Relaxed structures from a DFT study of interstitial H in amorphous In-Hf oxide (In:Hf = 5:1)

They can include metastable forms and reference structures, such as a clean host or a free molecule. Learned potentials proposed many of the starting structures, and made any amorphous part.

A periodic cell (HHf10In50O95, charge +1), relaxed in HSE06:
156
Lattice="12.7366 0 0 0 12.7366 0 0 0 12.7366" pbc="T T T"
In 8.918 0.364 0.12
O 4.804 11.058 0.131
O 5.955 4.214 0.218
O 4.807 6.521 0.292
O 1.833 1.932 0.352
In 4.688 8.598 0.462
O 0.502 11.481 0.464
In 10.003 3.938 0.622
In 7.197 5.914 0.587
In 3.392 4.935 0.928
O 11.354 6.063 0.897
O 8.93 7.127 0.877
In 8.487 9.157 0.906
O 2.827 9.34 0.866
O 10.12 11.704 1.013
In 6.765 2.663 1.246
O 5.142 1.128 1.321
O 1.261 4.612 1.366
In 1.309 7.988 1.423
Hf 6.064 12.101 1.441
In 0.246 2.729 1.582
O 8.301 4.368 1.711
O 7.661 0.747 1.914
In 3.147 1.415 1.998
O 2.809 12.007 1.952
O 10.99 2.823 2.119
O 7.621 10.678 2.172
O 10.092 9.101 2.344
O 3.598 3.474 2.396
O 2.973 6.541 2.455
In 0.661 11.778 2.529
O 5.001 8.875 2.628
O 0.953 1.099 2.719
O 6.714 6.165 2.727
In 10.692 7.095 2.692
In 3.391 10.233 2.934
Hf 9.625 11.033 2.904
O 1.31 9.713 2.965
O 0.175 7.178 3.053
O 5.316 11.529 3.298
O 6.583 3.116 3.374
In 1.418 5.376 3.418
In 4.928 6.925 3.438
O 11.644 10.988 3.527
O 0.429 3.513 3.75
Hf 7.964 4.789 3.766
O 9.933 5.525 3.821
In 7.999 1.377 3.911
O 9.59 0.001 4.022
In 6.504 9.933 4.101
O 3.495 1.447 4.241
In 4.668 3.281 4.187
In 11.071 3.289 4.173
O 9.024 3.066 4.367
In 12.666 9.11 4.351
O 8.515 10.168 4.501
O 4.521 5.341 4.64
In 1.251 1.689 4.725
O 10.987 8.029 4.82
O 3.325 10.547 4.998
O 0.804 12.309 4.988
O 5.767 8.153 5.133
O 6.512 0.794 5.23
In 11.357 12.436 5.163
In 4.633 12.463 5.15
O 1.916 5.06 5.401
O 11.864 1.656 5.511
O 8.665 7.321 5.522
O 7.305 5.024 5.692
Hf 9.508 9.158 5.884
O 11.261 4.346 6.011
In 10.373 6.219 5.983
O 5.769 10.828 6.119
O 0.564 9.494 6.3
O 10.748 10.798 6.257
O 4.607 3.448 6.394
O 3.122 7.453 6.381
In 4.305 9.192 6.37
Hf 3.651 5.52 6.461
In 1.881 11.328 6.473
In 6.944 7.005 6.566
O 3.375 0.056 6.802
O 1.519 2.326 6.765
In 0.62 4.436 6.918
In 7.213 0.88 7.144
O 8.137 2.696 7.324
O 0.06 6.43 7.323
O 8.004 9.272 7.252
In 6.488 3.997 7.367
In 3.528 2.025 7.477
In 10.105 3.297 7.639
O 5.411 5.89 7.555
In 1.491 7.999 7.595
O 10.422 8.182 7.553
In 12.657 1.342 7.774
O 2.75 9.882 7.759
In 11.9 10.139 7.882
O 2.511 4.827 8.022
O 10.625 1.083 8.051
O 9.9 5.456 8.12
In 6.555 10.597 8.085
O 0.466 11.976 8.106
O 5.516 1.441 8.159
O 12.148 3.389 8.323
O 5.266 8.839 8.292
O 7.924 12.158 8.298
O 7.663 6.996 8.655
In 11.501 6.82 8.871
Hf 8.93 8.757 9.026
O 10.149 10.331 9.004
O 12.724 8.674 9.091
In 9.912 12.313 9.287
O 7.07 4.077 9.542
O 2.389 7.55 9.544
O 3.414 2.251 9.58
In 3.588 9.597 9.595
In 5.836 7.242 9.719
O 9.726 3.435 9.839
O 5.144 11.35 9.803
In 4.774 0.657 9.99
In 2.592 5.479 10.001
Hf 8.652 5.479 9.957
O 7.468 9.759 9.957
O 0.478 1.519 10.063
O 9.786 7.31 10.161
In 0.86 12.11 10.256
In 11.791 3.125 10.353
O 4.579 5.758 10.4
In 8.056 2.315 10.52
O 1.067 4.154 10.699
O 11.66 11.711 10.708
O 9.115 0.59 10.812
O 1.942 10.25 10.823
O 12.146 6.548 10.871
O 6.051 1.905 11.049
In 5.376 3.918 10.989
In 0.94 8.26 10.985
O 4.854 8.809 11.023
O 2.73 0.16 11.116
Hf 2.12 2.336 11.166
O 7.19 6.312 11.182
Hf 6.269 10.457 11.391
O 9.62 5.313 11.728
O 3.389 3.87 11.808
H 4.763 6.352 12.055
Hf 10.483 7.234 12.15
O 9.886 9.23 12.085
O 11.847 3.425 12.379
In 0.262 5.312 12.409
O 1.802 6.794 12.378
O 7.224 11.877 12.434
In 11.486 10.588 12.457
O 8.535 2.431 12.624
O 12.425 8.616 12.687
O 6.688 8.993 12.733
In 2.602 11.31 12.659

A periodic cell (HHf10In50O95, charge +1), relaxed in r2SCAN:
156
Lattice="12.7366 0 0 0 12.7366 0 0 0 12.7366" pbc="T T T"
H 4.096 2.964 0.042
O 6.065 4.221 0.15
O 4.84 11.159 0.077
In 8.997 0.445 0.177
O 1.773 1.831 0.288
In 4.696 8.479 0.383
O 0.529 11.458 0.452
In 10.006 3.98 0.569
In 7.149 5.962 0.646
O 11.338 5.961 0.832
O 2.873 9.343 0.815
In 3.288 5.186 0.906
O 4.977 6.528 0.95
O 8.959 7.127 0.87
In 8.497 9.172 0.874
O 10.167 11.717 1.001
O 5.138 1.2 1.274
In 6.823 2.721 1.27
O 1.193 4.571 1.315
In 1.316 7.995 1.429
Hf 6.081 12.167 1.404
In 0.187 2.677 1.488
O 8.327 4.38 1.744
O 7.68 0.785 1.915
O 2.82 12.026 1.928
In 3.113 1.437 1.977
O 10.933 2.776 2.053
O 7.638 10.733 2.107
O 3.59 3.54 2.276
O 10.095 9.118 2.316
O 2.764 6.656 2.508
In 0.676 11.771 2.525
In 10.617 7.077 2.633
O 5.059 8.96 2.602
O 0.923 1.108 2.688
O 6.932 6.289 2.88
O 1.331 9.699 2.94
In 3.415 10.242 2.889
Hf 9.618 11.045 2.878
O 0.045 7.194 3.018
In 4.973 6.936 3.222
O 5.349 11.615 3.262
O 6.594 3.151 3.391
In 1.281 5.387 3.386
O 11.643 10.965 3.511
O 0.365 3.489 3.712
Hf 7.985 4.821 3.817
O 9.985 5.495 3.837
In 8.003 1.391 3.93
O 9.611 0.02 3.983
In 6.485 9.942 4.046
In 4.634 3.336 4.092
In 11.04 3.317 4.131
O 3.468 1.482 4.189
In 12.639 9.082 4.296
O 9.037 3.058 4.438
O 4.51 5.415 4.51
O 8.494 10.193 4.466
In 1.24 1.715 4.692
O 10.935 8.059 4.813
O 0.814 12.327 4.912
O 3.343 10.604 4.961
O 5.752 8.178 5.11
In 11.37 12.414 5.126
In 4.629 12.503 5.137
O 6.521 0.802 5.247
O 1.865 5.053 5.345
O 8.64 7.316 5.529
O 11.817 1.632 5.61
O 7.289 5.001 5.732
Hf 9.459 9.172 5.859
O 11.283 4.356 6.001
In 10.408 6.264 5.978
O 5.77 10.888 6.141
O 0.527 9.533 6.249
O 4.571 3.492 6.278
Hf 3.627 5.565 6.319
O 3.078 7.491 6.316
In 4.312 9.212 6.333
O 10.668 10.842 6.268
In 1.877 11.358 6.43
In 6.886 6.992 6.538
O 1.496 2.355 6.72
O 3.362 0.117 6.803
In 0.578 4.42 6.92
In 7.219 0.877 7.163
O 7.981 9.319 7.242
O 8.166 2.681 7.314
O 0.048 6.449 7.281
In 3.496 2.124 7.44
In 6.429 3.948 7.355
O 5.327 5.9 7.536
In 1.464 8.055 7.535
O 10.413 8.21 7.539
In 10.106 3.38 7.612
In 12.639 1.362 7.723
O 2.74 9.921 7.72
O 2.517 4.774 7.888
In 11.849 10.125 7.852
O 0.433 11.976 8.031
O 5.515 1.586 8.118
O 9.884 5.501 8.092
In 6.54 10.624 8.105
O 5.252 8.831 8.274
O 10.674 1.178 8.408
O 12.121 3.382 8.42
O 7.865 12.274 8.53
O 7.619 7.007 8.638
In 11.499 6.815 8.857
Hf 8.883 8.73 9.009
O 10.106 10.308 9.007
O 12.725 8.688 9.078
In 9.898 12.252 9.405
O 7.011 4.115 9.464
O 2.408 7.595 9.475
O 3.377 2.306 9.567
In 3.611 9.615 9.552
In 5.759 7.182 9.716
O 9.551 3.482 9.793
In 2.572 5.535 9.792
O 5.141 11.354 9.761
In 4.729 0.674 9.922
Hf 8.611 5.486 9.932
O 0.461 1.413 10.049
O 7.476 9.79 9.957
O 9.788 7.306 10.142
In 0.892 12.016 10.163
In 11.324 2.443 10.334
O 4.482 5.681 10.403
In 8.011 2.261 10.479
O 11.696 11.622 10.679
O 1.39 4.175 10.785
O 12.206 6.558 10.84
O 1.961 10.217 10.805
O 9.607 0.872 10.916
In 5.462 3.973 10.945
O 2.768 0.12 11.027
O 6.051 1.876 10.999
In 0.981 8.233 10.976
O 4.856 8.799 11.003
Hf 2.025 2.272 11.101
O 7.138 6.3 11.168
Hf 6.282 10.505 11.394
O 9.603 5.335 11.686
O 3.635 3.501 12.111
Hf 10.501 7.21 12.114
O 9.917 9.214 12.065
O 11.822 3.3 12.203
In 0.246 5.206 12.284
O 1.893 6.706 12.403
O 7.306 11.959 12.35
In 11.521 10.554 12.467
O 8.499 2.471 12.592
In 2.633 11.32 12.628
O 12.46 8.563 12.686
O 6.694 9.027 12.703

A periodic cell (HHf10In50O95, charge +1), relaxed in HSE06:
156
Lattice="12.7366 0 0 0 12.7366 0 0 0 12.7366" pbc="T T T"
H 4.113 3.015 0.008
O 4.835 11.151 0.091
In 8.983 0.415 0.175
O 6.086 4.204 0.167
O 1.788 1.868 0.297
In 4.702 8.484 0.398
O 0.532 11.447 0.471
In 10.014 3.976 0.564
In 7.145 5.947 0.663
O 11.326 5.975 0.831
O 8.928 7.125 0.85
O 2.882 9.335 0.83
In 3.26 5.19 0.918
O 4.959 6.526 0.938
In 8.492 9.164 0.864
O 10.164 11.706 0.999
O 5.149 1.182 1.286
In 6.828 2.7 1.279
O 1.173 4.584 1.321
In 1.314 7.998 1.43
Hf 6.085 12.149 1.416
In 0.211 2.685 1.503
O 8.337 4.372 1.733
O 7.681 0.771 1.924
O 2.824 12.014 1.935
In 3.127 1.429 1.967
O 10.973 2.822 2.054
O 7.65 10.719 2.099
O 3.603 3.532 2.249
O 10.077 9.091 2.321
O 2.748 6.645 2.507
In 0.686 11.765 2.528
In 10.626 7.073 2.633
O 5.048 8.943 2.626
O 0.931 1.1 2.687
O 6.908 6.254 2.874
In 3.412 10.232 2.9
Hf 9.617 11.02 2.875
O 0.042 7.199 3.017
O 1.332 9.693 2.952
In 4.966 6.919 3.212
O 5.362 11.589 3.279
O 6.59 3.129 3.389
In 1.265 5.397 3.392
O 11.65 10.954 3.503
O 0.379 3.484 3.732
Hf 7.988 4.79 3.795
O 9.968 5.516 3.838
In 8.012 1.363 3.934
O 9.614 12.73 3.98
In 4.629 3.336 4.069
In 11.057 3.303 4.14
In 6.479 9.926 4.074
O 3.478 1.486 4.169
In 12.641 9.082 4.305
O 9.052 3.035 4.383
O 4.483 5.405 4.491
O 8.488 10.17 4.462
In 1.251 1.697 4.686
O 10.948 8.057 4.837
O 0.813 12.32 4.917
O 3.349 10.586 4.966
O 5.753 8.175 5.129
In 11.375 12.402 5.109
In 4.646 12.49 5.133
O 6.551 0.764 5.255
O 1.837 5.093 5.349
O 11.816 1.611 5.602
O 8.645 7.335 5.567
O 7.312 5.001 5.713
Hf 9.472 9.182 5.873
O 11.268 4.365 5.999
In 10.382 6.257 5.966
O 5.758 10.872 6.155
O 4.573 3.481 6.263
Hf 3.621 5.557 6.312
In 4.311 9.204 6.349
O 0.534 9.529 6.255
O 10.692 10.845 6.269
O 3.085 7.486 6.354
In 1.884 11.351 6.425
In 6.888 6.977 6.527
O 3.354 0.123 6.75
O 1.49 2.352 6.705
In 0.576 4.426 6.919
In 7.221 0.898 7.172
O 8.174 2.695 7.273
In 6.437 3.959 7.329
O 0.07 6.438 7.338
O 8 9.357 7.255
In 3.495 2.11 7.415
O 5.343 5.882 7.483
In 1.462 8.056 7.547
In 10.1 3.396 7.624
O 10.412 8.224 7.555
In 12.634 1.362 7.708
O 2.741 9.923 7.726
O 2.519 4.764 7.879
In 11.861 10.138 7.859
O 0.446 11.988 8.039
O 5.503 1.569 8.103
O 9.885 5.508 8.096
In 6.54 10.633 8.109
O 5.245 8.85 8.297
O 10.69 1.179 8.434
O 12.115 3.372 8.395
O 7.869 12.274 8.502
O 7.605 7.03 8.645
In 11.49 6.837 8.861
Hf 8.885 8.753 9.008
O 10.12 10.326 9.014
O 12.724 8.699 9.077
O 7.025 4.119 9.435
In 9.892 12.261 9.405
O 3.33 2.239 9.529
O 2.387 7.593 9.492
In 3.599 9.622 9.558
In 5.769 7.221 9.735
O 9.549 3.474 9.794
In 2.574 5.536 9.77
O 5.136 11.383 9.769
In 4.739 0.701 9.921
Hf 8.606 5.492 9.924
O 7.47 9.802 9.964
O 0.456 1.429 10.068
O 9.767 7.313 10.144
In 0.892 12.035 10.175
In 11.332 2.452 10.322
O 4.493 5.694 10.324
In 8.018 2.276 10.52
O 11.708 11.632 10.695
O 1.401 4.194 10.782
O 12.187 6.569 10.844
O 1.96 10.22 10.806
O 9.568 0.855 10.917
O 6.046 1.931 10.968
In 5.518 4.058 10.957
In 0.97 8.236 10.978
O 4.846 8.812 11.011
O 2.745 0.117 11.059
Hf 2.031 2.281 11.099
O 7.103 6.254 11.168
Hf 6.26 10.514 11.393
O 9.591 5.33 11.68
O 3.652 3.544 12.077
Hf 10.486 7.203 12.115
O 9.929 9.212 12.083
O 11.813 3.319 12.183
In 0.241 5.211 12.278
O 1.869 6.708 12.419
O 7.284 11.964 12.355
In 11.53 10.557 12.467
O 8.511 2.446 12.616
In 2.627 11.307 12.638
O 12.479 8.582 12.685
O 6.685 9.039 12.704

A periodic cell (HHf10In50O95, charge +1), relaxed in r2SCAN:
156
Lattice="12.7366 0 0 0 12.7366 0 0 0 12.7366" pbc="T T T"
In 8.949 0.412 0.116
O 4.815 11.11 0.09
O 1.844 1.934 0.315
O 5.834 4.241 0.27
In 4.692 8.52 0.397
O 0.511 11.502 0.425
In 9.984 3.96 0.615
In 7.128 5.96 0.661
O 2.854 9.338 0.832
In 3.502 4.982 0.942
O 11.357 6.024 0.883
O 8.953 7.124 0.878
In 8.491 9.171 0.881
O 5.006 6.581 0.973
O 10.143 11.727 1
In 6.769 2.691 1.215
O 5.144 1.162 1.321
O 1.291 4.59 1.347
In 1.344 7.979 1.435
Hf 6.068 12.129 1.42
In 0.207 2.714 1.53
O 8.269 4.374 1.712
O 7.675 0.768 1.892
O 2.808 12.029 1.926
In 3.136 1.444 1.972
O 10.93 2.756 2.092
O 7.628 10.715 2.137
O 10.097 9.131 2.317
O 3.611 3.498 2.456
In 0.656 11.788 2.51
O 2.851 6.578 2.562
O 5.067 9.011 2.599
O 0.944 1.115 2.687
In 10.624 7.098 2.66
O 6.957 6.288 2.909
O 1.312 9.718 2.932
In 3.396 10.256 2.898
Hf 9.616 11.056 2.883
O 0.089 7.207 3.024
In 5.054 7.008 3.215
O 5.337 11.605 3.282
O 6.616 3.142 3.357
In 1.238 5.394 3.375
O 11.634 11.005 3.517
O 0.375 3.505 3.713
Hf 8.02 4.809 3.824
O 10.01 5.471 3.814
In 7.986 1.391 3.897
O 9.563 0.001 4.036
H 3.59 5.368 3.998
In 11.044 3.276 4.146
In 6.497 9.952 4.066
O 3.46 1.397 4.239
In 4.74 3.129 4.206
In 12.64 9.127 4.313
O 9.028 3.04 4.464
O 4.441 5.376 4.469
O 8.512 10.158 4.475
In 1.236 1.695 4.701
O 10.958 8.045 4.791
O 0.807 12.304 4.95
O 3.325 10.552 4.974
O 5.761 8.137 5.094
In 4.61 12.444 5.144
O 6.421 0.915 5.212
In 11.34 12.433 5.178
O 1.948 5.018 5.333
O 11.874 1.654 5.51
O 8.691 7.244 5.521
O 7.227 4.959 5.689
Hf 9.478 9.131 5.857
O 11.282 4.321 5.997
In 10.486 6.248 6.006
O 5.786 10.843 6.091
O 10.703 10.782 6.246
O 4.536 3.484 6.328
O 3.089 7.433 6.343
In 4.307 9.162 6.328
O 0.537 9.499 6.275
Hf 3.592 5.51 6.536
In 6.939 6.983 6.543
In 1.867 11.322 6.455
O 1.521 2.343 6.745
O 3.393 0.03 6.849
In 0.599 4.429 6.879
In 7.205 0.86 7.111
O 12.714 6.45 7.206
O 7.964 9.221 7.222
O 8.135 2.668 7.362
In 6.447 3.943 7.4
O 5.381 5.864 7.447
In 3.515 2.02 7.452
O 10.417 8.181 7.541
In 10.101 3.288 7.6
In 1.468 8 7.566
O 2.742 9.867 7.715
In 12.653 1.34 7.761
In 11.868 10.13 7.87
O 10.608 1.053 7.993
O 2.424 4.926 8.042
O 5.543 1.572 8.142
O 9.913 5.455 8.123
In 6.535 10.578 8.073
O 0.457 11.97 8.079
O 12.142 3.381 8.313
O 5.251 8.82 8.271
O 7.892 12.16 8.318
O 7.64 6.961 8.664
In 11.505 6.809 8.873
Hf 8.905 8.729 9.008
O 10.104 10.314 8.991
O 12.715 8.664 9.078
In 9.915 12.305 9.273
O 3.395 2.289 9.548
O 7.076 4.081 9.531
O 2.392 7.581 9.521
In 3.586 9.594 9.557
O 9.712 3.432 9.813
In 5.851 7.261 9.795
O 5.144 11.362 9.77
O 7.441 9.727 9.943
In 4.758 0.684 9.975
O 0.474 1.514 10.05
Hf 8.656 5.459 9.951
In 2.583 5.524 10.101
O 4.602 5.689 10.155
O 9.784 7.308 10.156
In 0.868 12.116 10.236
In 11.762 3.117 10.348
In 8.029 2.295 10.458
O 1.022 4.147 10.676
O 11.661 11.675 10.661
O 9.176 0.624 10.804
O 1.949 10.264 10.801
O 12.179 6.56 10.867
In 5.386 3.984 10.994
In 0.956 8.278 10.98
O 4.839 8.805 11.014
O 2.758 0.184 11.079
O 6.026 1.931 11.061
Hf 2.114 2.37 11.135
O 7.18 6.262 11.225
Hf 6.273 10.498 11.385
O 9.665 5.311 11.695
O 3.351 3.953 11.777
Hf 10.5 7.225 12.137
O 9.905 9.226 12.063
O 1.893 6.759 12.323
O 11.84 3.4 12.386
In 0.285 5.301 12.406
In 11.495 10.585 12.446
O 7.253 11.906 12.4
O 8.502 2.473 12.576
In 2.626 11.328 12.63
O 12.452 8.592 12.7
O 6.699 9.009 12.688

A periodic cell (HHf10In50O95, charge +1), relaxed in HSE06:
156
Lattice="12.7366 0 0 0 12.7366 0 0 0 12.7366" pbc="T T T"
In 8.928 0.38 0.11
O 4.804 11.108 0.097
O 1.849 1.954 0.325
O 5.88 4.228 0.263
In 4.693 8.517 0.406
O 0.514 11.483 0.438
In 9.988 3.954 0.608
In 7.129 5.944 0.662
In 3.473 4.989 0.942
O 11.348 6.052 0.885
O 8.919 7.127 0.857
In 8.479 9.164 0.873
O 2.864 9.33 0.856
O 4.997 6.573 0.961
O 10.136 11.721 0.997
In 6.772 2.676 1.227
O 5.146 1.148 1.324
O 1.272 4.599 1.349
In 1.329 7.994 1.433
Hf 6.066 12.115 1.429
In 0.226 2.723 1.536
O 8.279 4.361 1.704
O 7.667 0.759 1.895
O 2.807 12.015 1.932
In 3.14 1.429 1.965
O 10.968 2.805 2.091
O 7.636 10.705 2.134
O 10.079 9.105 2.32
O 3.617 3.485 2.417
In 0.662 11.78 2.503
O 2.859 6.541 2.572
O 5.06 8.998 2.622
O 0.944 1.105 2.686
In 10.636 7.098 2.67
O 6.946 6.254 2.9
O 1.313 9.713 2.947
In 3.394 10.248 2.911
Hf 9.613 11.031 2.879
O 0.096 7.209 3.023
In 5.071 7.001 3.206
O 5.341 11.583 3.295
O 6.604 3.116 3.363
In 1.228 5.396 3.375
O 11.644 10.993 3.504
O 0.388 3.5 3.729
Hf 8.025 4.776 3.805
O 9.996 5.492 3.822
In 7.992 1.36 3.897
H 3.579 5.432 3.953
O 9.569 12.713 4.026
In 6.492 9.943 4.093
O 3.47 1.398 4.222
In 4.713 3.148 4.171
In 11.059 3.261 4.155
In 12.644 9.131 4.327
O 9.041 3.016 4.4
O 4.413 5.383 4.449
O 8.506 10.135 4.472
In 1.234 1.676 4.696
O 10.973 8.043 4.81
O 3.33 10.541 4.982
O 0.809 12.297 4.964
O 5.764 8.128 5.109
In 4.625 12.439 5.141
O 6.47 0.846 5.221
In 11.349 12.419 5.152
O 1.918 5.055 5.337
O 11.869 1.633 5.496
O 8.703 7.26 5.565
O 7.253 4.954 5.677
Hf 9.489 9.139 5.87
O 11.268 4.322 6.001
In 10.472 6.241 6.006
O 5.77 10.821 6.101
O 10.726 10.786 6.243
O 4.531 3.475 6.293
In 4.306 9.154 6.341
O 0.544 9.501 6.282
O 3.094 7.432 6.384
Hf 3.59 5.503 6.512
In 6.942 6.958 6.533
In 1.88 11.322 6.459
O 1.51 2.334 6.729
O 3.397 0.042 6.817
In 0.593 4.435 6.875
In 7.216 0.88 7.122
O 12.723 6.444 7.245
O 7.985 9.259 7.236
O 8.151 2.683 7.317
In 3.51 2.024 7.426
In 6.452 3.934 7.377
O 5.391 5.833 7.409
In 10.104 3.298 7.631
In 1.462 8.003 7.575
O 10.42 8.2 7.558
O 2.742 9.868 7.723
In 12.653 1.341 7.76
In 11.877 10.142 7.875
O 10.622 1.07 8.031
O 2.437 4.889 8.019
O 5.545 1.608 8.115
O 9.92 5.463 8.133
In 6.535 10.583 8.073
O 0.468 11.98 8.091
O 12.151 3.382 8.308
O 5.242 8.837 8.291
O 7.885 12.164 8.301
O 7.628 6.986 8.664
In 11.497 6.831 8.878
Hf 8.907 8.755 9.011
O 10.12 10.337 8.997
O 12.718 8.676 9.077
In 9.906 12.318 9.279
O 3.364 2.234 9.521
O 7.1 4.079 9.516
O 2.368 7.56 9.536
In 3.574 9.592 9.562
O 9.73 3.429 9.826
In 5.852 7.277 9.806
O 5.14 11.395 9.771
Hf 8.652 5.474 9.948
O 7.434 9.743 9.948
In 4.779 0.712 9.951
O 0.475 1.532 10.064
In 2.596 5.501 10.052
O 4.607 5.691 10.111
O 9.768 7.32 10.159
In 0.867 12.129 10.249
In 11.787 3.133 10.344
In 8.043 2.318 10.496
O 1.046 4.164 10.683
O 11.667 11.701 10.684
O 9.113 0.601 10.798
O 1.951 10.257 10.805
O 12.161 6.567 10.869
O 6.024 1.969 11.027
In 5.419 4.032 11.001
In 0.946 8.274 10.983
O 4.828 8.812 11.017
O 2.728 0.178 11.105
Hf 2.126 2.368 11.14
O 7.153 6.245 11.218
Hf 6.248 10.506 11.381
O 9.646 5.315 11.699
O 3.376 3.964 11.766
Hf 10.483 7.227 12.141
O 9.903 9.231 12.079
O 11.843 3.429 12.373
In 0.277 5.317 12.407
O 1.853 6.787 12.371
In 11.495 10.59 12.443
O 7.229 11.904 12.408
O 8.519 2.446 12.597
In 2.62 11.313 12.636
O 12.452 8.617 12.689
O 6.682 9.026 12.694

A periodic cell (HHf10In50O95, charge -1), relaxed in r2SCAN:
156
Lattice="12.7366 0 0 0 12.7366 0 0 0 12.7366" pbc="T T T"
In 8.946 0.396 0.118
O 4.816 11.142 0.083
O 6.009 4.227 0.157
O 1.753 1.836 0.353
In 4.675 8.462 0.396
O 0.519 11.508 0.456
In 9.979 3.971 0.644
In 7.141 5.959 0.637
O 2.877 9.358 0.841
In 3.427 5.036 0.892
O 11.318 6.032 0.916
O 8.909 7.143 0.913
In 8.478 9.186 0.899
O 5.002 6.521 0.951
O 10.146 11.728 1.019
In 6.785 2.699 1.237
O 5.155 1.165 1.324
O 1.267 4.591 1.356
In 1.335 8.011 1.45
Hf 6.068 12.127 1.42
In 0.196 2.718 1.56
O 8.289 4.376 1.758
O 7.677 0.763 1.896
O 2.82 12.039 1.945
In 3.14 1.459 1.969
O 10.927 2.755 2.119
O 7.627 10.716 2.161
O 10.108 9.138 2.306
O 3.589 3.523 2.373
O 2.825 6.651 2.487
In 0.673 11.793 2.537
O 5.053 8.947 2.63
O 0.921 1.114 2.725
In 10.642 7.107 2.686
O 6.934 6.28 2.921
In 3.424 10.256 2.906
Hf 9.622 11.049 2.902
O 1.334 9.729 2.954
O 0.104 7.209 3.056
In 4.973 6.915 3.23
O 5.335 11.585 3.284
O 6.607 3.142 3.373
In 1.361 5.396 3.391
O 11.643 10.997 3.531
O 0.386 3.525 3.721
Hf 8.011 4.827 3.846
O 10.012 5.488 3.847
In 7.994 1.397 3.897
O 9.576 0.002 4.037
In 4.679 3.292 4.143
In 6.49 9.925 4.076
O 3.478 1.454 4.212
In 11.05 3.285 4.17
In 12.666 9.11 4.328
O 9.027 3.045 4.468
O 4.546 5.389 4.531
O 8.51 10.151 4.485
In 1.244 1.71 4.712
O 10.94 8.099 4.771
O 3.333 10.589 4.982
O 0.815 12.31 4.962
O 5.769 8.15 5.139
O 6.494 0.829 5.219
In 11.354 12.429 5.181
In 4.62 12.493 5.151
O 1.937 5.019 5.34
O 11.863 1.649 5.515
O 8.72 7.257 5.558
O 7.3 4.974 5.756
Hf 9.484 9.143 5.883
O 11.266 4.295 6.028
In 10.546 6.274 6.005
O 5.774 10.86 6.119
O 4.623 3.467 6.3
Hf 3.684 5.539 6.342
O 3.079 7.454 6.345
In 4.309 9.187 6.342
O 0.543 9.537 6.284
O 10.694 10.809 6.277
In 1.888 11.37 6.475
In 6.949 6.984 6.553
O 1.492 2.334 6.737
O 3.384 0.124 6.841
In 0.608 4.482 6.884
O 12.629 6.541 6.941
In 7.218 0.873 7.128
O 7.976 9.238 7.245
O 8.151 2.673 7.417
In 6.451 3.945 7.412
In 3.491 2.151 7.474
O 5.378 5.895 7.544
In 1.457 8.022 7.544
In 10.115 3.314 7.638
O 10.44 8.21 7.57
O 2.759 9.916 7.714
In 12.656 1.348 7.775
O 2.589 4.667 7.86
In 11.862 10.109 7.884
O 10.618 1.081 8.044
O 5.542 1.583 8.13
In 6.548 10.577 8.09
O 0.447 11.963 8.094
O 9.952 5.474 8.153
O 12.174 3.402 8.338
O 5.255 8.816 8.282
O 7.907 12.163 8.323
O 7.644 6.978 8.66
In 11.611 6.728 8.874
Hf 8.922 8.718 9.027
O 10.125 10.316 9.032
H 0.661 5.844 9.1
O 12.732 8.633 9.085
In 9.912 12.305 9.288
O 7.053 4.105 9.549
O 2.471 7.674 9.483
O 3.44 2.306 9.587
In 3.591 9.602 9.565
In 5.729 7.134 9.699
In 2.418 5.508 9.784
O 5.148 11.347 9.766
In 4.774 0.669 9.936
O 9.736 3.462 9.852
O 0.495 1.497 10.042
Hf 8.633 5.498 9.96
O 7.487 9.777 9.96
O 9.809 7.298 10.155
In 0.865 12.111 10.246
O 4.41 5.627 10.254
In 11.81 3.106 10.369
In 8.05 2.331 10.489
O 11.657 11.698 10.705
O 9.167 0.629 10.81
O 1.094 4.072 10.802
O 1.94 10.265 10.815
O 6.06 1.881 11.036
In 5.314 3.907 10.971
O 12.111 6.597 10.995
In 0.98 8.253 10.99
O 4.851 8.788 11.017
O 2.774 0.163 11.083
Hf 2.162 2.329 11.209
O 7.13 6.34 11.169
Hf 6.27 10.459 11.392
O 9.552 5.341 11.752
O 3.449 3.701 11.978
O 9.894 9.232 12.08
Hf 10.454 7.228 12.155
O 11.809 3.432 12.4
In 0.277 5.323 12.429
O 1.881 6.786 12.383
O 7.27 11.863 12.421
In 11.506 10.584 12.473
O 8.536 2.46 12.606
In 2.629 11.332 12.644
O 12.48 8.641 12.722
O 6.674 9.007 12.734
